Calculated properties

CCSD(T)//PBE0-D3(BJ) run on gas-phase reaction TiCl3(NHtBu) → TiCl3 + NHtBu (remark: not checked against measurements) finished: bond dissociation enthalpy (BDE) at 298 K = 340.9 kJ/mol